Computed values

We ran mBJ on triclinic C16H12N8Se2 in P-1, No. 2 (under an applied pressure of 4.5 GPa) (remark: doubtful) and found that its electron effective mass m* is 3.54 m₀. We ran TASK on tetragonal MgAg2SiO4 in I-4, No. 82 and found that its electron effective mass m* is 0.43 m₀. When tetragonal strontium tin oxide in I4/mcm, No. 140 ((001) plane strained biaxially by -3%) is calculated with N12, the electron effective mass m* is 0.33 m₀. When K6H2ClF3 in Cm is calculated with r2SCAN+D3(BJ), the electron effective mass m* is 0.55 m₀. We ran r²SCAN on orthorhombic ordered In1.5Al0.5O3 in Cmc21, No. 36 (lattice fixed to that of Lu3AlO6) and found that its electron effective mass m* is 0.20 m₀. We ran r²SCAN on rhombohedral AlB4N3P2 in R3m, No. 160 and found that its electron effective mass m* is 0.42 m₀. We ran r2SCAN+D3(BJ) on triclinic C14H14Cl2N2OZn in P-1, No. 2 (under an applied pressure of 1 GPa) (remark: doubtful) and found that its electron effective mass m* is 6.13 m₀. When Na2AlH5 in P4/mmm (+3.6% biaxial strain in the (110) plane, other dimensions held) is calculated with EV93, the electron effective mass m* is 0.48 m₀. When K4CdAsP in R3m (on the lattice of K4ZnAsP) is calculated with r²SCAN, the electron effective mass m* is 0.28 m₀. We ran PBEsol on rhombohedral Ca3SO6 in R-3, No. 148 (lattice fixed to that of Ca3SeO6) and found that its electron effective mass m* is 0.54 m₀. When MgAg2ZrSe4 in I-4 (+2.4% biaxial strain in the (001) plane) is calculated with HSE06, the electron effective mass m* is 0.70 m₀. When tetradymite-type Bi2Se2Te is calculated with rev-vdW-DF2, the electron effective mass m* is 0.12 m₀. We ran HSE06 on Be2Zn3S3Te2 in R3m (+3.6% shear strain between [0001] and [1-100]) and found that its electron effective mass m* is 0.23 m₀. When CdPbF6 in R-3 is calculated with r²SCAN, the electron effective mass m* is 0.39 m₀. We ran HSE12s on RbIn2TlSe4 in P-6m2 (remark: doubtful) and found that its electron effective mass m* is 0.30 m₀. When monoclinic ordered Sc2Se0.5S0.5Te2 in Pm, No. 6 is calculated with rev-vdW-DF2, the electron effective mass m* is 0.48 m₀. When tetragonal ScSb2O4Cl in P4/mmm, No. 123 is calculated with PBEsol, the electron effective mass m* is 0.25 m₀. We ran TASK on trigonal ZnPb3SeTe3 in P3m1, No. 156 and found that its electron effective mass m* is 0.51 m₀. We ran PBEsol on rhombohedral ordered In0.6Al0.4P0.6As0.4 in R3m, No. 160 ((0001) plane strained biaxially by -2.4%) and found that its electron effective mass m* is 0.07 m₀. When orthorhombic CdNa2Br4 in Cmmm, No. 65 (-0.75% [001] uniaxial strain) is calculated with r²SCAN, the electron effective mass m* is 0.39 m₀. When Mg5VO6 in C2/m is calculated with PBEsol, the electron effective mass m* is 0.35 m₀. We ran GAM on C14H14N4O4 in P-1 (+3% biaxial strain in the (100) plane) (remark: doubtful) and found that its electron effective mass m* is 6.56 m₀. We ran LDA on tetragonal CsGeN in P4/nmm, No. 129 (remark: doubtful: the cells may differ in a second way, such as a distortion that only some of them made, so their differences needn't come from the stated change) and found that its electron effective mass m* is 1.41 m₀. We ran MS1 on tetragonal SnZn2Se4 in I-42m, No. 121 and found that its electron effective mass m* is 0.18 m₀.